Simulation summary

hexagonal Pb2Tl (P6/mmm) / vdW-DF-cx / calculated band gap 0.0 eV